Task: estimate the SevenNet-0 (machine-learned potential) result for In3AlO6 [R32] (R3 ordered phase, 38% dissimilar pairs).
Answer: shear modulus (VRH average) 61.47 GPa, Hill Young's modulus EH 163.6 GPa, max. Γ phonon freq. (computed cell) 597.6 cm⁻¹, total energy with respect to the R3 configuration with 50% unlike-atom pairs -1.271 meV atom⁻¹, Poisson's ratio νH in the Hill approximation 0.331 and speed of sound (longitudinal, polycrystalline) 6.148 km/s

Task: estimate the SevenNet-0 (machine-learned potential) result for VBiPb2O6 [Amm2].
Answer: shear modulus (VRH average) 9.17 GPa, Hill Young's modulus EH 24.96 GPa, Poisson's ratio νH in the Hill approximation 0.361, speed of sound (longitudinal, polycrystalline) 2.435 km/s, aggregate shear-wave velocity VS 1.137 km/s and Debye temperature ΘD from the average sound velocity 145.3 K

Task: estimate the PET-OMat-S (machine-learned potential) result for GaInNSb [R3m].
Answer: shear modulus (VRH average) 21.14 GPa, Hill Young's modulus EH 56.69 GPa, elastic modulus C11 89.20 GPa, elastic modulus C12 50.08 GPa, elastic modulus C13 36.44 GPa and elastic modulus C33 110.8 GPa

Q: What does PET-OMat-S (machine-learned potential) give for GdB3C3 [R3m]?
A: The shear modulus (VRH average) is 23.64 GPa, the Hill Young's modulus EH is 67.19 GPa, the elastic modulus C11 is 249.4 GPa, the elastic modulus C12 is 174.5 GPa, the elastic modulus C13 is 153.0 GPa and the elastic modulus C33 is 127.2 GPa.

Task: estimate the MACE-MPA-0 (machine-learned potential) result for MoW2TaN4 [P-3m1].
Answer: shear modulus (VRH average) 184.4 GPa, Hill Young's modulus EH 483.1 GPa, elastic modulus C11 655.7 GPa, elastic modulus C12 337.2 GPa, elastic modulus C13 257.9 GPa and elastic modulus C33 793.3 GPa

Task: estimate the PET-OMat-S+D3(BJ) (machine-learned potential) result for HfSSe [P3m1].
Answer: shear modulus (VRH average) 28.64 GPa, Hill Young's modulus EH 69.60 GPa, elastic modulus C11 130.0 GPa, elastic modulus C12 27.97 GPa, elastic modulus C13 10.96 GPa and elastic modulus C33 50.27 GPa

Q: What does r2SCAN meta-GGA give for GaCu2ScO4 [P-3m1]?
A: The shear modulus (VRH average) is 54.12 GPa, the Hill Young's modulus EH is 145.8 GPa, the elastic modulus C11 is 227.2 GPa, the elastic modulus C12 is 84.92 GPa and the elastic modulus C13 is 107.4 GPa.

Q: What does PET-OMat-S (machine-learned potential) give for Sn2GeSiN4 [Pmc2_1]?
A: The shear modulus (VRH average) is 74.10 GPa, the Hill Young's modulus EH is 181.5 GPa, the Poisson's ratio νH in the Hill approximation is 0.225, the speed of sound (longitudinal, polycrystalline) is 5.905 km/s, the aggregate shear-wave velocity VS is 3.518 km/s and the Debye temperature ΘD from the average sound velocity is 485.0 K.